Simulation summary

| Compound | Symmetry | System | Functional | Remark | Result | experiment |
|---|---|---|---|---|---|---|
| monoclinic Cd2HgZnTe4 | C2 | - | PBE | doubtful: the gap is so narrow that the bands may be inverted | me* 0.03 m₀ | - |
| monoclinic Fe2InSb | P21 | - | PBE | - | magnetic moment 0.8 μB per atom | - |
| ε-MoO3 | - | 2D sheet, 1-layer slab | HSE06@PBE | - | electron affinity 6.3 eV | MoO3 (Pnma): electron affinity 6.4 eV |
| (11-20) rhombohedral GaAlPSb surface | R3m | 8.2 Å thick layer | PBEsol | - | electron affinity 4.2 eV | - |
| rhombohedral SiC3 | R3m | neutral carbon-on-silicon antisite defect, in-plane biaxial strain of -0.75%, (0001) orientation (pseudocubic {111}), 28-atom simulation cell, Si-rich growth conditions | PBEsol | - | energy of formation -0.5 eV | - |
| monoclinic Ca2AuN | P21/m | neutral vacancy on the calcium sublattice (15-fold site), vs. pure elements, 32 atoms/cell | vdW-DF-C09 | doubtful: it includes the strain energy of another functional's geometry | energy of formation 5.1 eV | - |
| cubic La2O3 | Ia-3 | Sc substituting for La (site 2 of 2), 1 in 16 | r2SCAN | - | substitution energy E_sub 0.5 eV | - |
| Ga5NP3As | Imm2 | (100) surface, 7.5 Å film | LDA | - | electron affinity 4.7 eV | - |